Calculated properties

PtCo2Ir (space group C2/m) by PET-OMat-S (machine-learned potential) → formation energy 0.02 eV per atom
ScLaN2 (space group P4/mmm) by AM05 (remark: doubtful: differences from other cells or methods may come from unequal k-meshes, smearings or other settings) → lowest optical phonon at the zone centre (negative if imaginary) -472.4 cm⁻¹